Relaxed structures from a DFT study of the aqueous equilibrium [Cu(H2O)6]²⁺ + C6H8N3O2⁻ ⇌ [Cu(C6H8N3O2)(H2O)4]⁺ + 2 H2O; ligand, in any protonation state: L-histidinate

They can include metastable forms and fragments. Learned potentials proposed many of the starting structures.

A dissolved species (6 C, 1 Cu, 16 H, 3 N and 6 O atoms, charge +1, doublet), relaxed in B3LYP-D4 in a continuum of water:
32
pbc="F F F"
Cu -0.252 -1.178 0.168
N -1.422 -0.06 -1.065
C -1.104 1.356 -1.336
C -0.811 2.097 -0.023
C 0.491 1.692 0.587
C 1.529 2.467 1.042
N 2.499 1.591 1.477
C 2.062 0.334 1.283
N 0.847 0.363 0.745
C 0.035 1.506 -2.371
O 0.503 0.461 -2.909
O 0.394 2.678 -2.63
H -2.353 -0.118 -0.643
H -1.472 -0.575 -1.948
H -1.987 1.829 -1.799
H -1.643 1.899 0.675
H -0.799 3.178 -0.208
H 1.653 3.546 1.089
H 2.634 -0.556 1.531
O 0.859 -2.452 1.372
O 1.084 -1.851 -1.685
O -1.451 -2.785 -0.381
O -1.795 -0.894 2.025
H 3.402 1.844 1.875
H 0.716 -2.29 2.319
H 0.646 -3.39 1.236
H 0.916 -1.01 -2.186
H 2.021 -1.819 -1.444
H -1.023 -3.279 -1.1
H -1.588 -3.434 0.329
H -1.905 0.062 2.153
H -2.689 -1.212 1.821

A dissolved species (6 C, 1 Cu, 14 H, 3 N and 5 O atoms, charge +1, doublet), relaxed in B3LYP-D4 in a continuum of water:
29
pbc="F F F"
Cu -0.069 -1.06 -0.799
N -0.94 -1.118 1.031
C -0.814 0.023 1.961
C 0.664 0.401 2.13
C 1.238 1.036 0.907
C 1.981 2.183 0.779
N 2.235 2.328 -0.568
C 1.658 1.31 -1.227
N 1.047 0.507 -0.36
C -1.699 1.219 1.541
O -1.612 2.244 2.256
O -2.468 1.084 0.545
H -1.932 -1.308 0.856
H -0.562 -1.957 1.483
H -1.196 -0.294 2.947
H 1.223 -0.514 2.388
H 0.771 1.091 2.977
H 2.343 2.89 1.52
H 1.691 1.184 -2.306
O -0.803 -2.975 -1.049
O -1.802 -0.006 -1.795
O 0.934 -1.265 -2.586
H 2.764 3.083 -1.001
H -0.609 -3.388 -1.906
H -1.764 -3.07 -0.93
H -2.153 0.41 -0.961
H -2.498 -0.61 -2.095
H 0.522 -1.851 -3.242
H 1.851 -1.576 -2.497

A dissolved species (6 C, 1 Cu, 12 H, 3 N and 4 O atoms, charge +1, doublet), relaxed in B3LYP-D4 in a continuum of water:
26
pbc="F F F"
Cu 1.221 0.105 -0.885
N -0.416 0.731 -1.826
C -1.162 1.523 -0.821
C -1.996 0.604 0.089
C -1.217 -0.322 0.979
C -1.572 -0.817 2.213
N -0.548 -1.657 2.593
C 0.387 -1.65 1.62
N 0.012 -0.856 0.627
C -0.147 2.358 -0.017
O 1.072 1.95 -0.051
O -0.539 3.34 0.628
H -0.141 1.318 -2.618
H -0.989 -0.03 -2.202
H -1.854 2.214 -1.324
H -2.65 1.232 0.71
H -2.663 0.02 -0.571
H -2.448 -0.651 2.835
H 1.315 -2.216 1.673
O 3.059 -0.146 -0.081
O 1.744 -1.377 -2.245
H -0.5 -2.189 3.46
H 3.177 0.353 0.745
H 3.282 -1.067 0.136
H 1.049 -1.61 -2.883
H 2.524 -1.16 -2.784

A dissolved species (6 C, 1 Cu, 14 H, 3 N and 5 O atoms, charge +1, doublet), relaxed in B3LYP-D4 in a continuum of water:
29
pbc="F F F"
Cu 0.039 -0.897 1.031
N 0.083 -1.579 -0.872
C -0.044 -0.643 -2.009
C -1.295 0.227 -1.83
C -1.152 1.223 -0.726
C -1.431 2.568 -0.723
N -1.107 3.023 0.537
C -0.643 1.992 1.261
N -0.659 0.884 0.525
C 1.244 0.183 -2.232
O 1.192 1.052 -3.132
O 2.265 -0.091 -1.536
H -0.666 -2.275 -0.933
H 0.963 -2.098 -0.951
H -0.176 -1.237 -2.929
H -1.509 0.758 -2.765
H -2.151 -0.441 -1.637
H -1.825 3.221 -1.496
H -0.306 2.082 2.291
O 2.267 -0.548 1.087
O 0.301 -2.853 1.685
O -0.251 -0.546 3.041
H 0.311 0.143 3.433
H 2.365 -0.345 0.117
H 1.204 -3.178 1.529
H -0.286 -3.518 1.288
H -0.037 -1.359 3.53
H 2.5 0.271 1.549
H -1.196 3.982 0.869

A dissolved species with 12 outer waters (6 C, 1 Cu, 40 H, 3 N and 18 O atoms, charge +1, doublet), relaxed in B3LYP-D4 in a continuum of water:
68
pbc="F F F"
Cu -0.156 -0.264 0.759
N -1.502 0.852 -0.294
C -1.265 2.274 -0.609
C -0.837 3.028 0.659
C 0.538 2.652 1.108
C 1.599 3.458 1.443
N 2.637 2.61 1.759
C 2.214 1.341 1.613
N 0.947 1.334 1.216
C -0.264 2.477 -1.762
O 0.113 1.469 -2.439
O 0.102 3.654 -1.977
H -2.352 0.783 0.271
H -1.7 0.331 -1.149
H -2.211 2.718 -0.964
H -1.576 2.814 1.448
H -0.872 4.108 0.473
H 1.697 4.54 1.478
H 2.832 0.467 1.796
O 1.139 -1.477 1.755
O 1.041 -0.793 -1.267
O -1.414 -1.86 0.394
O -1.513 0.186 2.846
H 3.571 2.889 2.055
H 0.791 -1.702 2.649
H 1.327 -2.339 1.285
H 0.717 0.005 -1.744
H 2.007 -0.65 -1.159
H -1.041 -2.445 -0.313
H -1.578 -2.428 1.191
H -1.572 1.13 3.052
H -2.446 -0.136 2.747
O -0.213 -1.789 4.102
H -0.685 -0.95 3.867
H 0.05 -1.72 5.032
O -3.924 -1.047 2.557
H -3.461 -1.903 2.669
H -4.131 -1.021 1.595
O 2.781 4.238 -2.107
H 2.934 4.927 -2.771
H 1.802 4.099 -2.103
O 2.859 1.617 -3.067
H 3.023 2.544 -2.781
H 1.884 1.534 -2.965
O -4.115 0.36 -2.414
H -4.809 0.16 -3.059
H -3.271 0.081 -2.846
O 1.759 -3.718 0.432
H 1.094 -3.757 -0.285
H 2.592 -3.454 -0.029
O -4.116 -1.344 -0.208
H -4.173 -0.713 -0.962
H -3.161 -1.55 -0.126
O 4.003 -2.898 -0.958
H 4.858 -3.074 -0.538
H 3.972 -1.922 -1.078
O -1.672 -0.405 -3.456
H -1.372 -1.235 -3.053
H -1.014 0.265 -3.162
O -2.053 -3.192 2.655
H -2.079 -4.158 2.712
H -1.386 -2.889 3.315
O 3.741 -0.141 -1.218
H 3.989 0.363 -0.428
H 3.506 0.539 -1.909
O -0.115 -3.151 -1.58
H -0.44 -3.429 -2.449
H 0.371 -2.294 -1.703

A dissolved species with 12 outer waters (6 C, 1 Cu, 36 H, 3 N and 16 O atoms, charge +1, doublet), relaxed in B3LYP-D4 in a continuum of water:
62
pbc="F F F"
Cu -1.224 -1.641 -0.173
N -2.497 -0.096 -0.436
C -2.404 0.845 0.694
C -3.119 0.282 1.93
C -2.548 -0.994 2.473
C -2.62 -1.478 3.757
N -2.003 -2.71 3.737
C -1.566 -2.95 2.489
N -1.882 -1.93 1.697
C -0.922 1.144 0.971
O -0.085 0.25 0.648
O -0.617 2.242 1.499
H -2.181 0.385 -1.289
H -3.468 -0.386 -0.582
H -2.894 1.794 0.429
H -3.121 1.044 2.722
H -4.175 0.124 1.646
H -3.056 -1.059 4.659
H -1.023 -3.844 2.196
O 0.317 -2.916 0.15
O -1.007 -1.937 -2.145
H -1.887 -3.335 4.532
H 0.908 -2.475 0.822
H 0.923 -3.132 -0.603
H -1.622 -1.442 -2.747
H -0.093 -1.693 -2.478
O -1.786 4.131 -1.895
H -1.137 4.79 -2.185
H -1.886 4.278 -0.921
O 1.795 3.14 0.452
H 1.749 4.107 0.417
H 0.961 2.85 0.897
O 1.781 -1.393 1.83
H 1.123 -0.687 1.659
H 2.54 -1.111 1.269
O 1.531 0.973 -1.377
H 0.968 0.644 -0.634
H 1.801 1.856 -1.055
O -2.124 4.399 0.812
H -1.596 3.632 1.15
H -1.705 5.185 1.192
O 1.408 -1.28 -3.041
H 1.877 -2.026 -2.598
H 1.625 -0.478 -2.522
O -2.466 -0.388 -3.829
H -2.185 -0.522 -4.746
H -1.982 0.415 -3.518
O 4.055 1.974 1.522
H 4.817 2.525 1.288
H 3.269 2.461 1.174
O 3.684 -0.315 0.066
H 3.943 0.481 0.592
H 3.026 0.025 -0.575
O 2.286 -3.473 -1.662
H 2.348 -4.328 -2.114
H 3.147 -3.347 -1.181
O -1.089 1.562 -2.534
H -1.298 2.498 -2.297
H -0.169 1.402 -2.242
O 4.572 -2.859 -0.352
H 4.339 -1.92 -0.151
H 4.643 -3.293 0.512
